Calculated properties

With r2SCAN, we obtain for NbAl4 (I4/mmm) a formation enthalpy of -0.3 eV per atom.
With HSE06, we obtain for the potassium sodium indium phosphide K2NaInP2 (Ibam, No. 72) a calculated smallest direct band-gap energy Eg,dir of 1.83 eV.